Simulation summary

With PET-OMAD-S (machine-learned potential), we obtain for orthorhombic Sn3Ge4Si3 (space group #44) a heat of formation of 0.1 eV/atom. Calculations on cubic MgTiCu4 (space group #216) with r2SCAN yield a heat of formation of -0.1 eV/atom. With RPA@r2SCAN, we obtain for monoclinic Ca2HfBiO6 (space group #12) a heat of formation of -2.7 eV/atom. Calculations on rhombohedral Ga4As3Sb (space group #160) with MS-B86bl (remark: doubtful: it includes the strain energy of another functional's geometry) yield a heat of formation of -0.3 eV/atom. With optB86b-vdW, we obtain for tetragonal CaPdSi2Ge (space group #107) (remark: doubtful: it includes the strain energy of another functional's geometry) a heat of formation of -0.5 eV/atom. Calculations on Hf2NiAl3 (space group R-3m) with TM yield a heat of formation of -0.6 eV/atom. Calculations on trigonal Hf2NbSe3Te3 (space group #156) with HSE06 (remark: doubtful: it includes the strain energy of another functional's geometry) yield a heat of formation of -1.0 eV/atom. With PET-OMAD-S (machine-learned potential), we obtain for HgBe2S2Te (space group P3m1) a heat of formation of -0.5 eV/atom. Calculations on tetragonal HfZr4Ag (space group #123) with PET-OMat-S (machine-learned potential) yield a heat of formation of 0.0 eV/atom. With SevenNet-l3i5 (machine-learned potential), we obtain for orthorhombic IrCo6Ni5 (space group #65) a heat of formation of 0.0 eV/atom. Calculations on orthorhombic Pb2MgZnS4 (space group #25) with LDA yield a heat of formation of -0.8 eV/atom. Calculations on orthorhombic LaZn4Ga2 (space group #65) with HSE06 yield a heat of formation of -0.4 eV/atom. With PBEsol, we obtain for monoclinic WAs2 (space group #12) a heat of formation of -0.1 eV/atom. Calculations on hexagonal In2SnO (space group #194) with optPBE-vdW yield a heat of formation of -0.5 eV/atom. With HSE06, we obtain for Ca6Sc2O (space group Fm-3m) a heat of formation of -0.4 eV/atom. With r2SCAN, we obtain for tetragonal NaTbO2 (space group #141) a heat of formation of -3.1 eV/atom.